Computed values

SnGe [P6$_{3}$mc], at 6 GPa by PET-MAD-S 1.6 (machine-learned potential) => enthalpy difference with respect to the Pmma structure -30.48 meV atom⁻¹